When Mg2HfN3 (C2/m) is calculated with DFT (r2SCAN), the average volume per atom is 11.0 A^3/atom.
When Os4ZnAl6Si (P4mm) is calculated with DFT (r2SCAN), the net magnetization is 0.00 μ_B/atom.
When K2Mo2O7 (C2/m) is calculated with DFT (r2SCAN), the modulus of elasticity in shear is 8 GPa and the elastic modulus (E) is 22 GPa.
When Sr3BSbN2 (P212121) is calculated with r²SCAN+rVV10, the formation energy per atom is -1.26 eV/atom.
When MgCuSn2SiAs5 (P1) is calculated with DFT (r2SCAN), the crystal density is 4.90 g/cm³, the signed distance to the hull of all other phases (positive above) is 15 meV atom⁻¹ and the energy of cohesion is 3.32 eV/atom.
When RhCuZn2Sb2 (I-42d) is calculated with r²SCAN+rVV10, the formation energy per atom is -0.21 eV/atom.
We ran DFT (r2SCAN) on the (100) facet of Sc2SnS4 (Pnma) and found that its surface energy per unit area is 0.30 J/m².
We ran r²SCAN+rVV10 on half-Heusler LiZnP and found that its crystal density is 3.73 g/cm³, its signed distance to the hull of all other phases (positive above) is -132 meV atom⁻¹ and its energy of cohesion is 2.93 eV/atom.
We ran a learned potential, on a structure that the potential relaxed and DFT didn't on GeSe2 (P-3m1) and found that its MLIP-relaxed volume (no DFT relaxation) is 22.33 A^3/atom, its MLFF formation energy E_form of the MLFF-optimised structure without DFT re-optimisation is -0.193 eV/atom and its MLIP energy above competing phases (MLIP-relaxed structure, no DFT relaxation) is 133 meV atom⁻¹. As measured, GeSe2 (phase not stated) has a formation enthalpy of -93.2 kJ/mol (single crystal, 298.15 K, mean of two discrepant calorimetric methods, uncertainty 12 kJ/mol, fluorine combustion).
When the (001) facet of La2Pt6Si (P4mm) is calculated with RPBE (remark: relaxed again to a volume 9% larger than its try's), the RPBE ΔE_ads(*O) is -0.43 eV, the RPBE-calculated adsorption energy E_ads for CO is -1.59 eV and the difference in adsorption energy (O minus CO) calculated with the RPBE functional is 1.17 eV.
When NaMgZnBeScSe5 (R3m) is calculated with DFT (r2SCAN), the incompressibility is 53 GPa.
When Tl2Ti5O11 (P2_1/m) is calculated with r²SCAN+U, the crystal density is 4.35 g/cm³ and the signed distance to the hull of all other phases (positive above) is 31 meV atom⁻¹.